Task: estimate the r2SCAN meta-GGA result for CuAgPdS4 in Imma, orthorhombic.
Answer: longest Ag bond length in the first coordination shell 2.486 Å

Task: estimate the HSE12 result for KCN5O2 in P21/c.
Answer: calculated Eg (direct) 4.693 eV

Q: What does r2SCAN meta-GGA give for B2 iron monosilicide (-0.5% axial strain in the [001] direction)?
A: The mean atomic volume is 10.1 Å3/atom.

Q: What does DFT (PBEsol) give for Ge4SPoTe2 in Fmm2 (+1.6% biaxial strain in the (001) plane)?
A: The mean atomic volume is 26.1 Å3/atom.